Crystal & Space group & Functional & Remark & Result \\
\hline
NiIr5 & Pmmn & r2SCAN & metallic, and in good metals electrons carry most of the heat & K/μ 1.82; longitudinal sound velocity 5.38 km s⁻¹; vt 3.03 km s⁻¹; Debye velocity 3.37 km s⁻¹; Debye temperature (ΘD) 419 K; κph,min 1.1 W/m-K \\
Mn7O16V5 & P21/c & r2SCAN+U & - & V/N 11.2 Å³ per atom \\
SrPdRhO6 & P312 & r2SCAN & - & E(VB) − E(VB−1) in the spin channel of the valence-band maximum 0.14 eV \\
CaRh3Y2 & P4/mmm & r2SCAN & - & average net Bader charge per Ca atom 1.29 e; average net Bader charge per Y atom 1.60 e; average net Bader charge per Rh atom -1.50 e \\